Mg2PtCu (Fm-3m)
functional: r2SCAN
N_5d(EF) of Pt in states/(eV·Pt atom): 0.19
N_3d(EF) of Cu in states/(eV·Cu atom): 0.066

V₄MnFe₃ (P4/mmm)
functional: r2SCAN
CIELAB lightness L*: 74
a*: 2
CIELAB yellow-blue coordinate b*: -4
CIELAB chroma C*: 4

LiNpTi2O8 (C2/m)
functional: r2SCAN
calculated min. direct gap (incl. SOC): 0.74 eV

K₂UCl₆ (P-1)
functional: r2SCAN+U
density-of-states mass of conduction electrons: 11 mₑ
300 K effective density of conduction-band states NC: 9.8e+20 per cm³
splitting between the lowest CB and the next like-spin CB: 0.03 eV
energy separation to the opposite-spin conduction band minimum: 0.92 eV
hole DOS mass mdh: 14 mₑ
effective valence band density of states (300 K): 1.3e+21 per cm³

UNp₂HfN₄ (P2/m)
functional: HSE06
calculated band gap: 0.00 eV

NbV (Pm-3m)
functional: r2SCAN
ε″ (interband, 0.5 eV): 73
ε″ (interband, 0.75 eV): 58
ε″ (interband, 1 eV): 30
ε″ (interband, 1.25 eV): 22
ε″ (interband, 1.5 eV): 22
ε″ (interband, 2 eV): 22

ZrAu₄ (I4/m)
functional: r2SCAN
D(EF): 0.30 per eV per atom

Ba7In4 (P-6m2)
functional: r2SCAN
volume per atom: 45.5 A^3/atom

CaV₂O₆ (C2/m)
functional: r2SCAN
average QTAIM atomic volume of Ca: 11.8 Å^3
average QTAIM atomic volume of V: 6.6 Å^3
average QTAIM atomic volume of O: 14.3 Å^3

SrZrBi₂ (R-3m)
functional: r2SCAN+rVV10
Fermi-level density of states g(EF) in the presence of SOC: 0.26 per eV per atom

1,4-dichlorobenzene (C₆H₄Cl₂) (P2₁/c)
functional: r2SCAN+rVV10 shifted to the HSE06 gap
refractive index extrapolated to infinite wavelength: 1.81
electronic dielectric constant: 3.26
refractive index at a wavelength of 589 nm: 1.85
zero-frequency electronic birefringence Δn(0): 0.319
birefringence at 589 nm: 0.354
Abbe no.: 25

ScTi₂NbN₄ (P2/m)
functional: HSE06
calculated band gap: 0.00 eV

KNa₂GdBr₆ (R3)
functional: r2SCAN+rVV10
average QTAIM atomic volume of K: 21.9 Å^3
average QTAIM atomic volume of Na: 9.9 Å^3
average QTAIM atomic volume of Gd: 17.0 Å^3
average QTAIM atomic volume of Br: 43.2 Å^3

YMn₄P₂ (P4₂/mnm)
functional: r2SCAN
total magnetic moment per atom: 0.00 μB per atom

full-Heusler TiMnRh₂
functional: r2SCAN
free-carrier plasma energy without interband screening: 3.19 eV
lowest plasmon energy: 9.77 eV
solar absorptance of an opaque sample: 42 %
visible light transmittance of a 10 nm film: 15 %
mean imaginary dielectric constant ε₂ due to interband transitions at wavelengths of 800 to 2500 nm: 39

Sr₂Ag₄Zn₃Ga (P-4m2)
functional: r2SCAN
ε″ (interband, 3 eV): 3.3
ε″ (interband, 5 eV): 3.6

RbKTl₂Br₄ (P2/m)
functional: r2SCAN+rVV10
ΔEf: -1.44 eV atom⁻¹

NpAl₃ (Pm-3m)
functional: r2SCAN
volume per atom: 19.4 A^3/atom

ScMnGe (P4/nmm)
functional: r2SCAN
shear modulus: 62.7 GPa
elastic modulus (E): 152 GPa
transverse contraction ratio: 0.21
calculated density: 5.47 g/cm³
bulk modulus −V(∂P/∂V): 88.4 GPa
universal anisotropy index (5G_V/GR + KV/KR − 6): 0.36

CoIrPd (Pmmn)
functional: r2SCAN
CIELAB lightness L*: 87
a*: 1
CIELAB yellow-blue coordinate b*: 1
CIELAB chroma C*: 1

Ca2NAt (R-3m)
functional: r2SCAN shifted to the HSE06 gap
calculated absorption threshold measured from the band-gap energy: 0.15 eV
direct absorption edge (α = 10 μm⁻¹): 3.38 eV
direct contribution to the absorption coefficient at 589 nm: 0.00 per μm
maximum theoretical PV efficiency for a 0.5-micrometer-thick absorber (direct absorption only): 8.9 %

SnV₂O₆ (C2/m)
functional: r2SCAN
average QTAIM atomic volume of Sn: 10.8 Å^3
average QTAIM atomic volume of V: 6.9 Å^3
average QTAIM atomic volume of O: 12.6 Å^3

TbYCr₂O₈ (F222)
functional: r2SCAN+U
total magnetization excluding 4f moments: 2 μB per formula unit
magnetization excluding 4f moments: 0.15 T

CuMg₂Se₃ (P6₃/mcm)
functional: r2SCAN
CIELAB lightness L*: 39
a*: 8
CIELAB yellow-blue coordinate b*: -6
CIELAB chroma C*: 10

La₅Ga₃ (I4/mcm)
functional: r2SCAN
⟨q_Bader⟩(La): 0.99 e
⟨q_Bader⟩(Ga): -1.66 e

SmPO₄ (P6₄22)
functional: r2SCAN
number of 5d electrons per samarium atom in filled states: 1.1
Sm 5d-band center vs. VBM (occupied states): -3.09 eV
number of 3p electrons per phosphorus atom in filled states: 1.0
P 3p-band center vs. VBM (occupied states): -4.76 eV
number of 2p electrons per oxygen atom in filled states: 5.0
O 2p-band center vs. VBM (occupied states): -2.45 eV

CeNdO2Cl2 (P4mm)
functional: r2SCAN+U
remark: 4f levels left out
calculated band gap: 1.46 eV

BaInPbH (P3m1)
functional: HSE06
calculated Eg (direct): 0.20 eV
calculated Eg (with SOC): 0.00 eV

Ba₃Ag₂Al₇ (R-3m)
functional: r2SCAN
ΔEf: -0.24 eV atom⁻¹

BaSr(CN₂)Br₂ (Cm)
functional: HSE06
calculated band gap: 5.04 eV

Sn₂VI₆ (C2/m)
functional: HSE06
calculated Eg (direct): 2.35 eV
calculated Eg (with SOC): 2.23 eV

Sr₂AlGe₃ (Fmmm)
functional: r2SCAN
CIELAB lightness L*: 71
a*: 0.00
CIELAB yellow-blue coordinate b*: -4
CIELAB chroma C*: 4